First-principles data

Compound	System	Functional	Remark	Result
aminated monoclinic HfO2(001), with 3.8 bridging NH2 and 3.8 bridging OH per nm²	O atom (in HO2; bonded to H and O; donating an H bond to O) of reacted O3 (split into HO2 (with H from the slab, on Hf) and H2NO (with NH2 from the slab, with no bond to the surface)), coverage 0.95 per nm²	PBEsol ΔSCF on r²SCAN+rVV10 geometries	its lab check passed, but had no case like this; the surface is metastable, as it has a lower form; other products may be lower; less sure, as electrons probably drifted into a level that the hole pulls down	O 1s core-level binding energy (CLBE, from the surface's pre-adsorption vacuum level, aligned to one measured peak) 537.47 eV; O 1s BE shift from the substrate signal 2.65 eV
hexagonal La2O3(0001) hydroxylated to 10.0 OH groups/nm²	surface O atom (bonded to 5 La; 3.3 Å below the adsorbate-free surface's top heavy atom; one of 2 alike) beside reacted H2S (split into SH (on La) and H (on O)), surface coverage 0.83 nm⁻²	PBEsol ΔSCF on r²SCAN+rVV10 geometries	its lab check passed, but had no case like this; one of several forms of this termination; the surface is metastable, as it has a lower form; other products may be lower; a little less sure, as it converged slowly	O 1s core-level binding energy (CLBE, from the surface's pre-adsorption vacuum level, aligned to one measured peak) 532.11 eV
hydroxylated monoclinic ZrO2(001), with 7.5 bridging OH per nm²	surface O atom (bonded to 2 Zr, and to Zr of the adsorbate; 0.6 Å below the adsorbate-free surface's top heavy atom; one of 2 alike) beside the adsorbed product of the step O-H* + ZrCp(NMe2)3 → O-Zr(C5H5)(NMe2)2* + HNMe2, coverage 0.93 per nm²	HSE06 ΔSCF on r²SCAN+rVV10 geometries	its lab check passed, but had no case like this; the product may have lower forms	O 1s core-level binding energy (CLBE, from the surface's pre-adsorption vacuum level, aligned to one measured peak) 534.60 eV; O 1s BE shift from the substrate signal -0.44 eV
hydroxylated α-cristobalite SiO2(101) (single silanols, 4.9 OH/nm²)	surface O atom (bonded to Si, and to Zr of the adsorbate; 0.2 Å above the adsorbate-free surface's top heavy atom) beside the adsorbed product of the step O-Zr(MeCp)2(OMe)* + O3 → O-Zr(MeCp)(OMe)(MeCpO3)* (earlier: Zr(MeCp)2Me(OMe) binds at O-H and loses Me as CH4), surface coverage 0.61 nm⁻²	HSE06 ΔSCF on r²SCAN+rVV10 geometries	its lab check passed, but had no case like this; the product may have lower forms	O 1s core-level binding energy (CLBE, from the surface's pre-adsorption vacuum level, aligned to one measured peak) 536.98 eV; O 1s BE shift from the substrate signal -0.97 eV
(0001)-oriented wurtzite-phase ZnO, surface-hydroxylated to 5.6 bridging OH groups/nm²	surface O atom (bonded to 2 H and Zn; donating an H bond to O; 0.6 Å above the adsorbate-free surface's top heavy atom) beside intact adsorbed BCl3, surface coverage 0.92 nm⁻²	HSE06 ΔSCF on r²SCAN+rVV10 geometries	its lab check passed, but had no case like this; the slab has an unscreened polarization field; the slab's own field lowers the top's lines by roughly 0.2 eV against the substrate's; at best metastable, as a reacted form is lower; a bond of the surface opens	O 1s core-level binding energy (CLBE, from the surface's pre-adsorption vacuum level, aligned to one measured peak) 536.13 eV; O 1s BE shift from the substrate signal 3.01 eV